DFT results

Zn4Ga6Al5In [C2/m] | HSE06 | density of states N(E) averaged over approximately E_F ± 0.4 eV: 0.312 states/eV per atom
CaV2O5 [Pmmn] | HSE06 (remark: doubtful) | calculated largest E_g near the Fermi energy: 3.374 eV
La6Ag2Zn [P-3m1] | r2SCAN | density of states N(E) averaged over approximately E_F ± 0.2 eV: 1.096 states/eV per atom
CuPt₂S₄ [P1̄, no. 2], Te substitutional on S (Te_S) (next to 2 Cu and 2 Pt), 1 in 24 | PBEsol (remark: doubtful: it relaxed to a cell whose proportions differ from the given one's by over 8%) | substitution energy: 0.59 eV
Hf5Sn4 [P63/mcm], Ga substituting for Sn (8-fold site), 1 in 16 | PBEsol | density of states N(E) averaged over approximately E_F ± 0.4 eV: 0.536 states/eV per atom
TaCu2 [P6/mmm], (11-20) surface, 8.4 Å film | r2SCAN | density of states N(E) averaged over approximately E_F ± 0.2 eV: 0.816 states/eV per atom
Au4In2SnSb [I4/mmm], (100) surface, 8.4 Å film | HISS (remark: doubtful) | electron work function: 4.42 eV
V₃Ti [Fm3̄m, no. 225], neutral vanadium on the Ti site, 32-atom cell, V-rich | r2SCAN | ΔE_f: -0.06 eV
Mo6PtAl [P-4m2], neutral Pt vacancy, 32-atom cell, from the pure elements | HSE06 (remark: doubtful: it includes the strain energy of another functional's geometry) | ΔE_f: 3.87 eV
B27-TiB, Ga substitutional on B (Ga_B), 12.5% Ga | LDA | density of states N(E) averaged over approximately E_F ± 0.4 eV: 0.542 states/eV per atom
WNb₅C₂N₄ [Imm2, no. 44] | rev-vdW-DF2 | density of states N(E) averaged over approximately E_F ± 0.4 eV: 0.322 states/eV per atom
AuCu2NiSn2 [C2/m] | HSE03 | density of states N(E) averaged over approximately E_F ± 0.4 eV: 0.281 states/eV per atom
Sn₃Mg₆Sr₂ [P6̄2m, no. 189] | HSE06 | density of states N(E) averaged over approximately E_F ± 0.4 eV: 0.260 states/eV per atom
CdSiP2 [I-42d] | HSE06 | a-axis length: 5.694 angstrom | unit-cell parameter c: 10.49 angstrom [measured: a = 5.678 Å]
TaMg₂N₃ [C2/c, no. 15], (110) face, 9.9 Å film | vdW-DF-C09 (remark: doubtful: it includes the strain energy of another functional's geometry) | surface energy γ: 1.85 J/m2
Au₃Pd₄ [Immm, no. 71], (010) face, 5.9 Å film | r2SCAN | average nearest-neighbor distance ⟨d_NN⟩: 2.801 angstrom | vertical distance between the film's topmost and bottommost nuclei: 3.988 angstrom | minimum distance between any two atoms: 2.776 angstrom
Bi₂O₂S [Pnnm, no. 58], (001) face, 9.5 Å film | MS2 (remark: doubtful: it includes the strain energy of another functional's geometry) | surface energy γ: 0.79 J/m2
Zn₆Y₂Ge₃ [P6̄2m, no. 189], (101̄0) face, 12.9 Å film | vdW-DF-cx | calculated bandgap: 0.00 eV
Mo₂SSe₂Te [C2/m, no. 12], 2D slab, 2 layers | r2SCAN | calculated bandgap: 1.27 eV
Ti3InN [Cmmm], neutral N interstitial, 30-atom cell, from the pure elements | PET-MAD-S 1.6 (machine-learned potential) | ΔE_f: -1.62 eV
NiCoMoSi₃ [Pm, no. 6] | MACE-MPA-0 (machine-learned potential) | G_VRH: 56.35 GPa | E_VRH: 152.9 GPa | maximum zone-centre phonon frequency ω_max of the modelled cell: 355.4 cm^-1 | mixing energy relative to MoNi₂Si₃ and MoCo₂Si₃ in the R3m structure: -5.898 meV per atom | Poisson's ratio from the Hill-averaged bulk and shear moduli: 0.357 | polycrystalline longitudinal sound velocity: 6.516 km s⁻¹
MgSn2O3 [Pmm2], sheet, 1 layer | HISS+SOC (remark: doubtful) | electron affinity χ: 1.43 eV
NbW3Mo6 [P21/m], (010) surface, 8.9 Å film | rev-vdW-DF2 (remark: doubtful: it includes the strain energy of another functional's geometry) | surface energy γ: 3.27 J/m2
Ni₄PdLa₂Sb₃ [P4̄m2, no. 115] | HSE06 | density of states N(E) averaged over approximately E_F ± 0.4 eV: 0.440 states/eV per atom